Ti3Mo2Cu (P4/mmm) was studied in hybrid DFT (HSE06), where its V/N equals 15.4 Å^3/atom.